Calculations on Ge2Y2S5 (space group P-3m1) with DD-r2SCANH yield a theoretical E_g of 1.51 eV.
Calculations on LaHfNbO6 (space group P-31c) (biaxial ε_∥ = -0.5%, (0001) plane) with DFT-r2SCAN yield a unit-cell parameter a of 5.366 Å, a c-axis lattice parameter of 10.29 Å, a ρ_calc of 6.550 g cm⁻³, a ⟨d_NN⟩ of 2.052 Å, a shortest bond length from Hf to its first coordination sphere of 2.073 Å and a largest Hf–ligand distance in the first coordination shell of 2.073 Å.